First-principles data

compound, space group, case, method, result
tetragonal barium calcium scandium antimonide Ba4Ca3ScSb4, "I-42m, tetragonal", -, r2SCAN, shear modulus (Hill average) 10.23 GPa; Young's modulus (Hill average) 27.62 GPa; highest zone-centre vibration of the computed cell 208.6 cm⁻¹; Poisson's ratio (Hill average) 0.350
orthorhombic indium telluride In2Te, "Cmcm, orthorhombic", +1% biaxial strain in the (100) plane, HSE06, "density of states within about 0.2 eV of the Fermi level 0.287 states/eV per atom; energy relative to the unstrained cell 0.838 meV/atom; mean in-plane stress, positive in tension 0.456 GPa"
tetragonal Ca-Pd-Sn compound CaPd2Sn, "P4/mmm, tetragonal", -, PET-OMat-S (machine-learned potential), bulk modulus 81 GPa
cubic ruthenium silicide Ru3Si, "Fm-3m, cubic", -, PBEsol, lowest optical phonon at the zone centre (negative if imaginary) 106.9 cm⁻¹
monoclinic ordered Ca0.5Sr0.5F, "C2/m, monoclinic", -, optB88-vdW, density of states within about 0.4 eV of the Fermi level 0.446 states/eV per atom
Lu2NS, R3m, -, BEEF-vdW, formation energy -1.74 eV per atom
tetragonal Al2Cu2NiRhZr2, "P-4m2, tetragonal", -, PET-OMat-S (machine-learned potential), volume 15.2 Å³ per atom
rhombohedral Ge2SSn2Te3, "R3m, rhombohedral", -1.5% biaxial strain in the (0001) plane, PET-OMat-S (machine-learned potential), volume 28.7 Å³ per atom